First-principles data

1. LaNiIrO6 [P312], Ir 4f core level, reference: iridium, in space group 225: r2SCAN meta-GGA core-level binding energy referenced to the VBM 62.54 eV, BE shift 1.74 eV, initial-state component of the XPS chemical shift 1.61 eV, relaxation contribution to the binding energy shift 0.13 eV
2. orthorhombic perovskite SrSnO3 [#62], Sr 3d5/2 core level: HSE06 hybrid DFT core-level binding energy referenced to the VBM 129.27 eV
3. wolframite-type MgMoO4, Mo 3d core level, reference: molybdenum, in space group 229: r2SCAN meta-GGA core-level binding energy referenced to the VBM 230.12 eV, BE shift 2.22 eV, initial-state component of the XPS chemical shift 0.61 eV, relaxation contribution to the binding energy shift 1.61 eV
4. zincblende CdTe, Te 3d core level, reference: NiTe2, in space group 164: r2SCAN meta-GGA core-level binding energy referenced to the VBM 572.02 eV, BE shift -0.60 eV, initial-state component of the XPS chemical shift -1.51 eV, relaxation contribution to the binding energy shift 0.91 eV
5. C8H8CuN6O4 [#14], O 1s core level: HSE06 hybrid DFT core-level binding energy referenced to the VBM 530.64 eV
6. Ca2SnO4 [#55], Ca 2p core level, reference: calcium, in space group 225: r2SCAN meta-GGA core-level binding energy referenced to the VBM 343.44 eV, BE shift -2.76 eV, initial-state component of the XPS chemical shift -5.32 eV, relaxation contribution to the binding energy shift 2.56 eV
7. BaFe2(PO4)2 [P1], P 2p core level, reference: CoP, in space group 62: r2SCAN meta-GGA core-level binding energy referenced to the VBM 133.46 eV, BE shift 3.96 eV, initial-state component of the XPS chemical shift 1.51 eV, relaxation contribution to the binding energy shift 2.45 eV
8. thortveitite-type In2Ge2O7 [#12], In 3d core level, reference: indium, in space group 139: r2SCAN meta-GGA core-level binding energy referenced to the VBM 442.59 eV, BE shift -1.31 eV, initial-state component of the XPS chemical shift -3.24 eV, relaxation contribution to the binding energy shift 1.93 eV